Computed values

According to r2SCAN, monoclinic ZnAl2Se2S2 [C2] has an incompressibility K of 48.0 GPa.